Within transition-state theory on rev-vdW-DF2//r2SCAN+rVV10 (no better than guessing on published processes), the initial uptake of RuO4 after the inhibitor acetic acid (100 Pa; a layer with a one-molecule gap in each cell wherever it stays, which leaves SiOCH with none) on bare Cu(111) versus methylated amorphous SiO2 (a model of SiOCH), with 2.8 Si-CH3 and 1.4 OH per nm² (precursor at 10 Pa) (remark: this method missed its lab check on sticking probabilities; first steps on ideal surfaces, not a film's selectivity; one patch of a glass that a learned potential made; the slab may have a lower form; this approach missed its lab check on selectivity; uptake on Cu(111) is rough; uptake on SiOCH may be too low) is found to have a log10 of the uptake rate ratio of Cu(111) to SiOCH at 150 °C of 13.8 and a log10 of the uptake rate ratio of Cu(111) to SiOCH at 350 °C of 10.6.